{"compound": "gas-phase reaction Hf(OMe)3(OiPr) → HfH(OMe)3 + Me2CO", "method": "PBE0-D3(BJ)", "remark": "not checked against measurements; the saddle lies below the separated products", "activation enthalpy at 298 K (one step) [kJ/mol]": 183.9, "activation entropy at 298 K and 1 bar (one step) [J/(mol K)]": -13}
{"compound": "Re3P4", "space_group": "C2/m", "system": "r2SCAN structure, axes b < c < a", "method": "PBEsol", "product ρλ of resistivity and mean free path (constant mean free path, from the conductivity's mean over directions) [×10⁻¹⁶ Ω m²]": 18.6}
{"compound": "wurtzite ZnO with 33.3% Mg on the cation sublattice", "system": "(0001) film, biaxial strain ε = +1%, one Zn32Mg16O48 quasirandom cell, no domain walls", "method": "r²SCAN+rVV10", "remark": "this method missed its lab check", "piezoelectric constant d33,f of a clamped film (along its normal) [pm/V]": 9.47}
{"compound": "a 5-layer stack of WSe2 in AbA BcB CbC AcA CbC stacking", "system": "sites lettered from the bottom, anions in capitals", "method": "r²SCAN+rVV10", "spacing between the facing atomic planes of layers 1 and 2 (from the bottom) [Å]": 3.279, "spacing between the facing atomic planes of layers 2 and 3 (from the bottom) [Å]": 3.258, "spacing between the facing atomic planes of layers 3 and 4 (from the bottom) [Å]": 3.273, "spacing between the facing atomic planes of layers 4 and 5 (from the bottom) [Å]": 3.281}
{"compound": "Si0.5Ge0.5(100) (2×1) reconstruction with one H on each atom of the dimers", "system": "etch step (*Si)2(*SiH)GeF + HF(g) + H2O(g) → (*Si)2GeF2 + *SiH2 + H2O(g) (HF breaking the Ge-Si dimer bond, with H2O as the proton's relay), initial bond lengths at one Ge site: Ge–F 1.76 Å, Ge–Si 2.40, 2.41, 2.45 Å, cell area 1.22 nm²", "method": "transition-state theory on r²SCAN+rVV10", "remark": "this method missed its lab check on barriers; one random arrangement of the alloy", "log10 of the rate constant of crossing the barrier in s⁻¹ (from the adsorbed state, 25 °C)": -12.3, "log10 of the rate constant of crossing the barrier in s⁻¹ (from the adsorbed state, 250 °C)": -2.0, "log10 of the rate constant of crossing the barrier in s⁻¹ (from the adsorbed state, 600 °C)": 3.4}
{"compound": "dissociation of adsorbed Co(CO)3(NO) into adsorbed Co(CO)3 and NO on the Si-terminated CoSi2(111) surface precovered with 16.1 silicon atoms per nm²", "system": "supercell area of 1.12 nm²", "method": "optB88-vdW//rev-vdW-DF2", "remark": "the same calculation in rev-vdW-DF2 missed its lab check on clean surfaces' barriers", "activation barrier from the adsorbed reactant [eV]": 1.00, "reverse activation barrier from the separately adsorbed products [eV]": 0.53, "energy of the transition state relative to the gas-phase reactant [eV]": 0.09}
{"compound": "adsorbed HBr on fluorinated bixbyite-phase In2O3(111) with a bridging F density of 3.4 nm⁻²", "system": "coverage 0.56 per nm², reacted: split into Br (on In) and H (on O), 1 Br-H bond opened", "method": "rev-vdW-DF2//r²SCAN+rVV10", "remark": "not checked against measurements; other products may be lower", "reactive adsorption energy from the gas (negative if exothermic) [eV]": -1.74}
{"compound": "amorphous InGaZnO4", "system": "In atom (bonded to 6 O at 2.09 to 2.34 Å), defect-free, quenched sample 6", "method": "r²SCAN with semicore states", "remark": "such values missed their lab check, which had only other elements; a learned potential made the glass", "quadrupole coupling C_Q of ¹¹⁵In [MHz]": -191}
{"compound": "3.12 cat.% Y + 3.12 cat.% Gd co-doped tetragonal HfO2 (P42/nmc) with compensating O vacancies on 1.56% of O sites", "system": "stress-free, Hf30YGdO63 SQS supercell, one configuration", "method": "HSE06 on r²SCAN+rVV10 geometries", "remark": "the same calculation in r2SCAN+rVV10 missed its lab check", "energy relative to the polar Pca21 phase [meV per formula unit]": 39.2}
{"compound": "otherwise H-covered 4H-SiC(0001)", "system": "reaction CH3* → CH2* + H* (decomposition of an adsorbed fragment; the group's H moves to a surface Si atom that is two bonds from its site) at two neighbouring top atoms (Si-CH3 and bare Si), 0.98 nm² cell", "method": "r²SCAN+rVV10", "Bader charge of the reacting Si atom at the transition state [e]": 2.55, "Bader charge of the reacting C atom at the transition state [e]": -0.85, "Bader charge of the reacting H atom at the transition state [e]": -0.37}
{"compound": "Nb", "space_group": "Im-3m", "system": "free-standing 1.41 nm thick (110) film, 6 ML, T = 300 K, I ∥ [001]", "method": "PBEsol on rescaled r²SCAN geometries", "remark": "not checked against measurements", "ballistic conductance per width [G₀/nm]": 30.5, "ballistic conductance per cross-sectional area [×10¹⁵ S/m²]": 1.70, "ratio to the bulk's ballistic conductance per area": 0.859, "ratio to the bulk's conductivity (at the same constant relaxation time)": 0.777}
{"compound": "the gas-phase dissociative ionization e⁻ + IrCp(C2Me2)(CO) → IrCp(CO)⁺ + MeC≡CMe + 2 e⁻", "system": "C2Me2: 2-butyne", "method": "B2GP-PLYP-D3(BJ)//ωB97X-D3(BJ)", "remark": "not checked against measurements", "thermochemical threshold energy at 0 K [eV]": 9.70}
{"compound": "amorphous SiO2 with 4.1×10¹⁴ OH/cm²", "system": "reaction O-H* + O-Hf(NEtMe)3* → (O)2Hf(NEtMe)2* + HNEtMe (later ligand exchange; following O-H* + Hf(NEtMe)4 → O-Hf(NEtMe)3* + HNEtMe; the grafted Hf is bonded to one O of the surface), 1.45 nm² supercell", "method": "rev-vdW-DF2//r²SCAN+rVV10", "remark": "r2SCAN+rVV10 missed its lab check on barriers; may be largely strain; one patch of a glass that a learned potential made", "activation barrier [eV]": 0.10, "reverse barrier (from the adsorbed products) [eV]": 0.75, "overall barrier (largest rise from any state to a later one, desorption included) [eV]": 0.53}
{"compound": "second transition state in the aqueous oxidation of the In-As bond of In(OH)2(H2O)-AsH2 (a cluster model of InAs) by Cl2", "system": "3 further explicit waters, etchant at 1 mol/L, multistep oxidation; at this point: In-As breaks and 3 H transfers", "method": "B3LYP-D4/C-PCM", "In-As distance (bond to the leaving group) [Å]": 3.770, "magnitude of the imaginary frequency [cm-1]": 579}
{"compound": "wurtzite ZnO with 41.7% Be on the cation sublattice", "system": "zero stress, single Zn28Be20O48 SQS, homogeneous polarization switching via the nonpolar h-BN-like phase", "method": "r²SCAN+rVV10", "volume per cation site (at the transition state) [Å³]": 19.62, "c/a ratio (at the transition state)": 1.558, "calculated band gap (at the transition state) [eV]": 2.59}
{"compound": "the gas-phase dissociation ZnMe(NEtMe) → ZnMe + NEtMe", "method": "B2GP-PLYP-D3(BJ)//ωB97X-D3(BJ)", "remark": "not checked against measurements", "bond dissociation energy at 0 K [eV]": 3.02}
{"compound": "isolated slab with 6 metal-atom layers built from bulk ferroelectric Pca21 ZrO2 in the (100) orientation", "system": "bulk P along [001], 1 surface oxygen per face per 26 Å² cell replaced, each by 2 fluorine atoms", "method": "r²SCAN+rVV10", "remark": "not checked against measurements", "mean bond length of F bound to 2 cations (at the surface) [Å]": 2.13, "mean Bader charge of F bound to 2 cations (at the surface) [e]": -0.76, "mean bond length of O bound to 2 cations (at the surface) [Å]": 1.95, "mean Bader charge of O bound to 2 cations (at the surface) [e]": -1.16, "mean bond length of O bound to 3 cations (at the surface) [Å]": 2.14, "mean Bader charge of O bound to 3 cations (at the surface) [e]": -1.35}
{"compound": "gas-phase dissociative electron attachment e⁻ + ZnEt(NEtMe) → ZnEt + NEtMe⁻", "method": "B2GP-PLYP-D3(BJ)//ωB97X-D3(BJ)", "remark": "not checked against measurements", "thermochemical threshold energy at 0 K [eV]": 2.39}
{"compound": "gaseous Zr(SMe)4", "system": "name: tetrakis(methanethiolato)zirconium", "method": "ωB97X-D3(BJ)", "zero-point energy [eV]": 4.277}
{"compound": "gaseous Zn(acac)⁻", "system": "singlet, anion of: (acetylacetonato)zinc", "method": "ωB97X-D3(BJ)", "Hirshfeld charge on the Zn atom [e]": -0.27, "Hirshfeld charge on the acetylacetonato ligand [e]": -0.73}
{"compound": "amorphous TiO2 with 4.1 OH per nm²", "system": "reaction O-H* + MoOCl4 → O-MoOCl3* + HCl, 1.46 nm² cell, gas at 10 Pa", "method": "transition-state theory on ωB97M-V//r²SCAN+rVV10", "remark": "not checked against measurements; one patch of a glass that a learned potential made; with estimated vibrations", "Arrhenius activation energy of desorption of the gaseous product (250 °C) [eV]": 0.33, "log10 of the rate constant of desorption of the gaseous product in s⁻¹ (250 °C)": 12.8}
{"compound": "α-Al2O3", "space_group": "R-3c", "system": "C on Al's site next to a vacancy of Al, charge +3, spin 5/2, about C1 symmetry, nucleus: O with 4 Al at 1.86 to 2.07 Å, 2.46 Å from the atom with the most spin", "method": "HSE06", "isotropic ¹⁷O hyperfine coupling a [MHz]": -4.16, "axial ¹⁷O hyperfine coupling b (A∥ = a + 2b) [MHz]": -5.07, "quadrupole coupling eQVzz/h of ¹⁷O [MHz]": -0.87, "field-gradient asymmetry η": 0.72, "net spin on the atom (in its Voronoi cell) [electrons]": 0.155, "net s spin on the atom (in its PAW sphere) [electrons]": 0.004}
{"compound": "bare Ru(10-10)", "system": "H2 adsorbed, 0.92 nm² cell", "method": "optB88-vdW//r²SCAN+rVV10", "remark": "not checked against measurements; its electronic state is in doubt; r2SCAN+rVV10's magnetism here may be an artefact; the adsorbed molecule has a nearly broken bond", "molecular adsorption energy (negative if bound) [eV]": -0.52}
{"compound": "sinoite (Si2N2O)", "system": "N vacancy defect (Vac_N), q = +1", "method": "r2SCAN", "remark": "such values missed their lab check; the frozen core may make Si's shifts 10 to 20% too large", "initial-state Si 2p binding-energy shift from the perfect crystal (one atom 1.7 Å from the defect's centre, the lower in value of 2 sorts there) [eV]": 1.33, "initial-state Si 2p binding-energy shift from the perfect crystal (mean over 2 atoms 1.7 Å from the defect's centre, the higher in value of 2 sorts there) [eV]": 1.42, "initial-state Si 2p binding-energy shift from the perfect crystal (one atom 3.2 Å from the defect's centre) [eV]": 0.68, "initial-state Si 2p binding-energy shift from the perfect crystal (one atom 3.3 Å from the defect's centre) [eV]": 0.65, "initial-state Si 2p binding-energy shift from the perfect crystal (one atom 3.5 Å from the defect's centre) [eV]": 0.63}
{"compound": "aqueous-phase [Zn(C4H4O6)(H2O)5]", "system": "octahedral, singlet, ligand bound by 1 carboxyl O, protonated at alcohol O ×2; ligand, in any protonation state: L-tartrate", "method": "B3LYP-D4/C-PCM with no outer waters", "bond length from Zn to the ligand's carboxyl O [Å]": 2.078, "shortest bond length from Zn to water [Å]": 2.119, "longest bond length from Zn to water [Å]": 2.150}
{"compound": "reaction IrCp(CO)2* → IrCp(CO)* + CO* on Si-terminated IrSi(011) (axes b < a < c)", "method": "RPBE//rev-vdW-DF2", "remark": "the top lies below the separated reactants or products", "activation barrier from the adsorbed reactant [eV]": -0.13, "energy of the transition state relative to the gas-phase reactant [eV]": -0.47}
{"compound": "Mg at the Σ3 (111)[1-10] symmetric tilt grain boundary in bcc Mo", "system": "substituting for Mo, 5.82 solute atoms per nm²", "method": "LAK + Landauer transport", "remark": "the same calculation in r2SCAN missed its lab check on pure metals' clean boundaries; may not be converged", "specific resistance added to the clean boundary's [fΩ m²]": 0.937, "specific resistance [fΩ m²]": 1.74, "mean electron reflection probability [%]": 66.9, "Landauer conductance per area [×10¹⁵ S/m²]": 0.3838}
{"compound": "clean W(110)", "system": "reaction pyridine → C5H4N* + H* (by C-H scission), surface cell area 1.13 nm²", "method": "r²SCAN+rVV10", "remark": "not checked against measurements", "reaction energy (from the separated reactants to the adsorbed products) [eV]": -3.61}
{"compound": "ion-pair production in the gas phase (e + IrBr(CO)2 → Ir(CO)2⁺ + Br⁻ + e)", "method": "B2GP-PLYP-D3(BJ)//ωB97X-D3(BJ)", "remark": "not checked against measurements; a ground state's spin is unsure", "thermochemical threshold energy at 0 K [eV]": 8.78}
{"compound": "amorphous indium gallium zinc oxide with an atomic ratio of In:Ga:Zn = 2:1:1", "system": "In atom (neighbours O at 2.12, 2.12, 2.17 and 2.20 Å; nearest metal Zn at 3.08 Å; 1.89 Å from the defect) with the most spin in its sphere at an O vacancy (charge +1; the missing O was bonded to 1 In, 1 Ga and 1 Zn; nearest metals Ga at 1.7 Å, In at 1.9 Å, Zn at 2.0 Å, Ga at 3.2 Å and Zn at 3.5 Å)", "method": "LAK on r²SCAN geometries", "remark": "a learned potential made the glass; this form is never the stable one in HSE06", "net s spin on the atom (in its PAW sphere) [electrons]": 0.070, "net p spin on the atom (in its PAW sphere) [electrons]": 0.067, "net d spin on the atom (in its PAW sphere) [electrons]": 0.010}
{"compound": "acid hydrolysis of the Ga–O bond in the Ga2O3 cluster model Ga(OH)F(H2O)-OGa(OH)2(H2O) by aqueous H3O⁺", "system": "hydrolytic pathway, 1 M etchant, 3 added explicit waters", "method": "ωB97M-V/C-PCM//B3LYP-D4", "remark": "this method missed its lab check; includes the metal's uptake of water; the metal may hold too few waters; forms with a further bridge, which can be much lower, were left out", "Gibbs energy of the reactant complex relative to the separated reactants (25 °C) [kJ/mol]": -10.0, "Gibbs energy of the transition state relative to the separated reactants (Ga-O breaks, 25 °C) [kJ/mol]": 30.7, "Gibbs energy of the product complex relative to the separated reactants (25 °C) [kJ/mol]": 2.9}
{"compound": "amorphous indium gallium zinc oxide with an atomic ratio of In:Ga:Zn = 2:1:2", "system": "Ga atom (neighbours O at 1.84, 1.88, 1.95, 1.97 and 2.09 Å; nearest metal Zn at 2.96 Å), defect-free, melt-quenched sample 4", "method": "HSE06 ΔSCF on r²SCAN geometries", "remark": "not checked against measurements; a learned potential made the glass", "core-level Ga 2p binding-energy shift (relative to its element's mean in the defect-free film) [eV]": -0.10}